Simulation summary

Formula & Case & Theory & Remark & Result \\
\hline
c-BN & O$_{N}$–V$_{B}$ center, charge 0, spin 1, about C3v symmetry, nucleus: N with 3 B at 1.51 to 1.52 Å, with the most spin, mean of 3 alike & r²SCAN on HSE06 geometries & in a test radical the isotropic part was over 25% off the all-electron value & isotropic ¹⁴N hyperfine coupling a 30.3 MHz; axial ¹⁴N hyperfine coupling b (A∥ = a + 2b) 14.1 MHz \\
S substituting for Te in free-standing monolayer GaTe & - & r²SCAN+rVV10 & - & most stable charge with Fermi level in mid gap 0.00 e \\
F-bearing amorphous SiO$_{2}$, rearranged & one impact of a neutral 50 eV Ar atom, 0 K slab, normal-incidence trajectory whose line lies 0.81 Å from F at the top and 1.47 Å from Si 1.3 Å under the top, taken at the projectile's force maximum & DFT (r2SCAN) & not checked against measurements; one trajectory, not a mean; a learned potential made the glass & potential energy (relative to the slab at rest and the projectile far away) 13.89 eV \\
substitutional carbon (C_O) with additional hydrogen near the a-SiO$_{2}$/a-InGaZnO$_{4}$ heterointerface & at a depth of 6.7 Å in amorphous InGaZnO$_{4}$ from interface 2 & HISS & one site in one model; one charge is only metastable; the glass itself may hold the carrier; the passivant doesn't stay bonded at the defect; includes a wider rearrangement of the stack; an unsure charge correction; the same calculation in HSE06 missed its lab check & transition level above valence band of amorphous InGaZnO4 (+5/+4) 3.59 eV \\